DFT results

ZrAuAl2 (P4/mmm), neutral Au vacancy, 32-atom cell, from the pure elements
functional: hybrid DFT (HSE06)
remark: doubtful: it includes the strain energy of another functional's geometry
formation energy E_f: 2.49 eV

MgZnSn3O8 (Cm), neutral Sn vacancy (site 1 of 2), 26-atom cell, from the pure elements
functional: hybrid DFT (HSE06)
formation energy E_f: 10.60 eV

Cd5Zn2S6Se (#160), neutral vacancy on the Cd sublattice (V_{Cd}) (site 2 of 5), 42-atom supercell, referenced to the pure elements
functional: DFT (r2SCAN)
formation energy E_f: 4.51 eV

ordered PbS0.625Se0.375 (#2), neutral Se interstitial (Se_{i}), 32-atom supercell, referenced to the pure elements
functional: SOGGA11
remark: doubtful: it includes the strain energy of another functional's geometry
formation energy E_f: 2.02 eV

Zr2Ti2CrN5 (#160), neutral vacancy on the Ti sublattice (V_{Ti}) (site 1 of 2), 40-atom supercell, referenced to the pure elements
functional: PET-OMat-S (machine-learned potential)
formation energy E_f: 3.44 eV

ordered Hf0.75Zr0.25Se1.5Te0.5 (#10), neutral Se interstitial (Se_{i}), 24-atom supercell, referenced to the pure elements
functional: PET-OMat-S (machine-learned potential)
remark: doubtful: it includes the strain energy of another functional's geometry
formation energy E_f: 1.69 eV

Na2TlPS4 (#121), neutral vacancy on the Na sublattice (V_{Na}), 32-atom supercell, referenced to the pure elements
functional: DFT (r2SCAN)
formation energy E_f: 3.28 eV

Sr2SiS4 (#40), neutral vacancy on the Si sublattice (V_{Si}), 28-atom supercell, referenced to the pure elements
functional: MACE-MPA-0 (machine-learned potential)
formation energy E_f: 4.39 eV

Pd2CuIn4 (#166), neutral vacancy on the In sublattice (V_{In}) (6-fold site), 28-atom supercell, referenced to the pure elements
functional: optPBE-vdW
remark: doubtful: it includes the strain energy of another functional's geometry
formation energy E_f: 1.64 eV

Y8GaAl2 (#2), neutral vacancy on the Al sublattice (V_{Al}), 33-atom supercell, referenced to the pure elements
functional: BEEF-vdW
remark: doubtful: it includes the strain energy of another functional's geometry
formation energy E_f: 1.92 eV

Zr5BSn3 (#193), neutral vacancy on the Zr sublattice (V_{Zr}) (17-fold site), 36-atom supercell, referenced to the pure elements
functional: WC
remark: doubtful: it includes the strain energy of another functional's geometry
formation energy E_f: 4.66 eV

ZrNb4CrC6 (#10), neutral C interstitial (C_{i}), 24-atom supercell, referenced to the pure elements
functional: DFT (LDA)
remark: not the ground state; doubtful: it includes the strain energy of another functional's geometry
formation energy E_f: 1.80 eV

Pd3Al (#127), neutral vacancy on the Pd sublattice (V_{Pd}) (13-fold site), Pd-rich case, periodic cell with 32 atoms
functional: MS0
remark: doubtful: it includes the strain energy of another functional's geometry
formation energy E_f: 1.70 eV

Fe8Pt (#139), neutral Pt-on-Fe antisite (Pt_{Fe}) (next to 13 Fe and 1 Pt), Fe-rich case, periodic cell with 27 atoms
functional: optPBE-vdW
remark: doubtful: it includes the strain energy of another functional's geometry
formation energy E_f: 0.01 eV

BaAu3Si (#107), neutral Ba interstitial (Ba_{i}), 25-atom supercell, referenced to the pure elements
functional: hybrid DFT (HSE06)
remark: doubtful: it includes the strain energy of another functional's geometry
formation energy E_f: 2.45 eV

BaCaZnS3 (Cmcm), neutral Zn vacancy, 36-atom cell, from the pure elements
functional: r2SCAN+D3(BJ)-ATM
formation energy E_f: 4.11 eV

ScBi2S4Br (#12), neutral S-on-Bi antisite (S_{Bi}), 48-atom supercell, referenced to the pure elements
functional: MS2
remark: doubtful: it includes the strain energy of another functional's geometry
formation energy E_f: 2.92 eV

Ti9ZnIn2 (#123), neutral Zn-on-In antisite (Zn_{In}), 24-atom supercell, referenced to the pure elements
functional: DFT (r2SCAN)
formation energy E_f: 0.30 eV

Pb2Cd5Te7 (#1), neutral vacancy on the Te sublattice (V_{Te}) (site 1 of 7), 28-atom supercell, referenced to the pure elements
functional: DFT-PBEsol
formation energy E_f: 2.26 eV

Pd8Zn2P (#123), neutral Pd-on-Zn antisite (Pd_{Zn}), 44-atom supercell, referenced to the pure elements
functional: DFT-PBEsol
formation energy E_f: 1.01 eV

ordered Cd0.4Zn0.6S0.6Se0.4 (#8), neutral vacancy on the S sublattice (V_{S}) (next to 4 Zn), 30-atom supercell, referenced to the pure elements
functional: DFT-PBEsol
formation energy E_f: 3.46 eV

Nb4CoAs (#124), neutral vacancy on the Co sublattice (V_{Co}), 24-atom supercell, referenced to the pure elements
functional: r2SCAN+rVV10
formation energy E_f: 2.66 eV

TaIrRh (#194), neutral vacancy on the Ir sublattice (V_{Ir}), 36-atom supercell, referenced to the pure elements
functional: rev-vdW-DF2
remark: doubtful: it includes the strain energy of another functional's geometry
formation energy E_f: 2.59 eV

LiSrBi (#62), neutral vacancy on the Bi sublattice (V_{Bi}), 24-atom supercell, referenced to the pure elements
functional: MACE-MPA-0+D3(BJ) (machine-learned potential)
formation energy E_f: 3.50 eV

ordered Ta0.125Nb0.875P (#35), neutral vacancy on the Nb sublattice (V_{Nb}) (site 1 of 4), 32-atom supercell, referenced to the pure elements
functional: DFT (r2SCAN)
formation energy E_f: 4.73 eV

ZrRhNiIn (#216), neutral vacancy on the Rh sublattice (V_{Rh}), 32-atom supercell, referenced to the pure elements
functional: DFT-PBEsol
formation energy E_f: 1.21 eV

Ca3Pt7Cu2 (#12), neutral Cu-on-Ca antisite (Cu_{Ca}) (16-fold site), 36-atom supercell, referenced to the pure elements
functional: PET-MAD-S 1.6 (machine-learned potential)
formation energy E_f: 3.26 eV

Ru4Al3B2 (#123), neutral vacancy on the Al sublattice (V_{Al}) (next to 4 Al, 2 B and 8 Ru), 36-atom supercell, referenced to the pure elements
functional: DFT (r2SCAN)
formation energy E_f: 3.13 eV

ordered SrPd2Ge1.5Si0.5 (#115), neutral vacancy on the Sr sublattice (V_{Sr}), 30-atom supercell, referenced to the pure elements
functional: SOGGA
remark: doubtful: it includes the strain energy of another functional's geometry
formation energy E_f: 4.03 eV

Nb2CuSn (P4/mmm), neutral Nb vacancy, 32-atom cell, from the pure elements
functional: DFT-PBEsol
formation energy E_f: 1.34 eV

Sc9Al3N2 (P-3m1), neutral Sc vacancy (13-fold site), 28-atom cell, from the pure elements
functional: hybrid DFT (HSE06)
remark: doubtful: it includes the strain energy of another functional's geometry
formation energy E_f: 1.83 eV

Nb2Mo2S7Se (Pm), neutral S vacancy (site 1 of 7), 24-atom cell, from the pure elements
functional: BEEF-vdW
remark: doubtful: it includes the strain energy of another functional's geometry
formation energy E_f: 2.74 eV